| Crystal | Symmetry | System | Method | Remark | Result | expt. |
|---|---|---|---|---|---|---|
| TlCdSbCl6 | P312 | - | hybrid DFT (HSE06) | - | calculated smallest direct gap 3.912 eV | - |
| AuIrS2 | R-3m, No. 166 | - | DFT-PBEsol | - | mean electron effective mass 0.37 electron masses | - |
| Sc2Te3 | C2/c | at 4 GPa | WC | - | density of states within about 0.2 eV of the Fermi level 0.095 states/eV per atom | - |
| FeCu4S4 | I-42m | - | DFT (r2SCAN) | - | lattice constant a 5.333 Å; lattice constant c 10.53 Å; density 4.860 g/cm³; mean distance to the nearest neighbour 2.290 Å; shortest distance from Cu to its first shell of neighbours 2.293 Å; longest distance from Cu to its first shell of neighbours 2.302 Å | - |
| RhNi2Ag3 | P4/mmm | - | TM | - | volume 14.1 Å³ per atom | - |
| Sc3Hf2ZrP6 | C2/m | - | DFT (r2SCAN) | - | density 5.797 g/cm³; mean distance to the nearest neighbour 2.628 Å; lattice constant a 6.452 Å; lattice constant b 11.17 Å; lattice constant c 6.482 Å; β of the conventional cell 109.4 ° | - |
| Ti2Ru3Bi2 | R3m, No. 160 | - | hybrid DFT (HSE06) | - | volume 17.4 Å³ per atom | - |
| Sc4Zn3AgSn4 | Imm2 | - | hybrid DFT (HSE06) | - | formation energy -0.48 eV per atom | - |
| TiO2-II | Pbcn | -1.2% uniaxial strain along [010] | DFT-PBEsol | - | static dielectric constant 68.3 | unstrained TiO2 (rutile, P42/mnm): static permittivity 100 (static) |
| CdIn2GeSbAs3 | Cm, No. 8 | -0.75% uniaxial strain along [010] | DFT (r2SCAN) | - | lowest optical phonon at the zone centre (negative if imaginary) 45.31 cm⁻¹ | - |
| LaPtI | P-3m1, No. 164 | - | HSE06+D3 | - | calculated smallest direct gap 1.568 eV | - |
| LiZrSe2 | P-3m1, No. 164 | -1.5% uniaxial strain along [0001] | r²SCAN+SOC | - | volume 20.0 Å³ per atom | - |
| Mg5Ti3 | I4/mmm | - | PET-OMAD-S (machine-learned potential) | - | elastic constant C44 54.11 GPa; Poisson's ratio (Hill average) 0.329 | - |
| Ca2PdAu | Fm-3m | - | hybrid DFT (HSE06) | without LO-TO splitting | highest zone-center phonon frequency 208 cm⁻¹ | - |
| ordered PbSe0.6Te0.4 | R3m, No. 160 | - | hybrid DFT (HSE06) | - | formation energy -0.38 eV per atom | - |
| cadmium metastannate | P2_1/m, No. 11 | - | DFT (r2SCAN) | - | lattice constant a 5.833 Å; lattice constant b 3.253 Å; lattice constant c 8.340 Å; density 6.184 g/cm³; mean distance to the nearest neighbour 2.056 Å; β of the conventional cell 108.7 ° | CdSnO3 (perovskite type, Pnma): density 7.615 g/cm³ (X-ray cell volume) |